We ran DFT-PBEsol on ordered CdS0.25Se0.25Te0.5 (#38) and found that its hole mass (harmonic mean over directions) is 0.133 m_e.
We ran SCAN on Li3VS3Se (R3m) (remark: doubtful) and found that its hole mass (harmonic mean over directions) is 1.874 m_e.
We ran r²SCAN+D3(BJ) on a sheet of As2O3 (C2) (1 layer) and found that its hole mass (harmonic mean over directions) is 1.254 m_e.
We ran MS0 on InGa3Te2Se2 (Cm) and found that its hole mass (harmonic mean over directions) is 0.308 m_e.
When Cl6K2S (#225) is calculated with DFT (r2SCAN), the hole mass (harmonic mean over directions) is 1.905 m_e.
We ran DFT-PBEsol on orthorhombic AgCNS (#58) and found that its hole mass (harmonic mean over directions) is 0.772 m_e.
When ordered NaLuSe0.25S1.75 (#160) is calculated with DFT (r2SCAN), the hole mass (harmonic mean over directions) is 0.516 m_e and the energy of mixing from NaLuSe2 and NaLuS2 in the R-3m structure is 3.803 meV/atom.
We ran DFT (LDA) on HI2La (#63) and found that its hole mass (harmonic mean over directions) is 1.665 m_e.
We ran rev-vdW-DF2 on Zr4Pt4SnGeSi2 (Pm) and found that its hole mass (harmonic mean over directions) is 0.489 m_e.
When CuFrO2 (#63) is calculated with r²SCAN+D4 (remark: doubtful), the hole mass (harmonic mean over directions) is 3.285 m_e.
We ran HSE06+D3 on 1T-PtS2 and found that its hole mass (harmonic mean over directions) is 1.183 m_e.
We ran AM05 on ordered Cs0.5Rb0.5CaAs (#99) and found that its hole mass (harmonic mean over directions) is 0.893 m_e.
When CdKLiO2 (#12) is calculated with DFT (r2SCAN) (remark: doubtful), the hole mass (harmonic mean over directions) is 2.308 m_e.
When ordered AgCdGaTe0.5Se2.5 (#1) is calculated with DFT (r2SCAN) (remark: doubtful), the hole mass (harmonic mean over directions) is 0.211 m_e.
When ordered Cd0.8Zn0.2Se0.2Te0.8 (#8) is calculated with DFT-PBEsol, the hole mass (harmonic mean over directions) is 0.147 m_e, the shear modulus (Hill average) is 15.92 GPa, the Young's modulus (Hill average) is 42.68 GPa, the Poisson's ratio (Hill average) is 0.341 and the longitudinal speed of sound in a polycrystal is 3.364 km/s.
We ran DFT-PBEsol on CaCu2GeSe4 (#121) and found that its hole mass (harmonic mean over directions) is 0.673 m_e, its shear modulus (Hill average) is 9.59 GPa, its Young's modulus (Hill average) is 27.19 GPa, its elastic constant C11 is 81.85 GPa and its elastic constant C12 is 64.36 GPa.
When orthorhombic Cl3CsPb (#62) is calculated with DFT-PBEsol, the hole mass (harmonic mean over directions) is 1.680 m_e.
When HgZn3Te4 (Cm) is calculated with DFT (r2SCAN), the hole mass (harmonic mean over directions) is 0.186 m_e.
We ran DFT (LDA) on GaSiO3 (P-31m) (remark: doubtful) and found that its hole mass (harmonic mean over directions) is 0.716 m_e.
When ordered Hf0.5Zr0.5S0.5Se1.5 (#8) is calculated with r²SCAN+rVV10, the hole mass (harmonic mean over directions) is 0.299 m_e.
We ran r²SCAN+D3(BJ) on Ga4SeS3 (Cm) and found that its hole mass (harmonic mean over directions) is 0.446 m_e, its shear modulus (Hill average) is 21.84 GPa, its Young's modulus (Hill average) is 53.98 GPa, its energy of mixing from GaSe and GaS in the R3m structure is 5.552 meV/atom and its Poisson's ratio (Hill average) is 0.236.
When Sn6B3O9Br2Cl (R3) is calculated with DFT-PBEsol, the hole mass (harmonic mean over directions) is 0.990 m_e and the energy of mixing from Sn2BO3Br and Sn2BO3Cl in the P321 structure is 1.560 meV/atom.
We ran DFT (LDA) on a two-dimensional structure of Bi2Te3 (#62) (2L) and found that its hole mass (harmonic mean over directions) is 0.612 m_e.
When GeSb2SeTe3 (#6) is calculated with DFT (LDA) (remark: doubtful: the gap is so narrow that the bands may be inverted), the hole mass (harmonic mean over directions) is 0.144 m_e.
When ordered Ga0.4Al0.6As0.6Sb0.4 (#44) is calculated with r²SCAN+SOC, the hole mass (harmonic mean over directions) is 0.168 m_e.
When orthorhombic AgGaS2 is calculated with AK13, the hole mass (harmonic mean over directions) is 0.888 m_e.
We ran mBJ on Au2BaS4Sn (#23) and found that its hole mass (harmonic mean over directions) is 0.714 m_e.
We ran vdW-DF-cx on a two-dimensional structure of Se2Zr (#166) (4L) and found that its hole mass (harmonic mean over directions) is 0.173 m_e.
We ran WC on AsO6PSc2 (#160) and found that its hole mass (harmonic mean over directions) is 4.297 m_e and its energy of mixing from ScAsO3 and ScPO3 in the R3m structure is 4.173 meV/atom.
We ran BEEF-vdW on FInSe (#12) (remark: doubtful) and found that its hole mass (harmonic mean over directions) is 0.771 m_e.
When Ag2Na2Se4Th (#12) is calculated with r²SCAN+SOC, the hole mass (harmonic mean over directions) is 0.600 m_e.
We ran r²SCAN+rVV10 on GeO (Imm2) and found that its hole mass (harmonic mean over directions) is 1.260 m_e.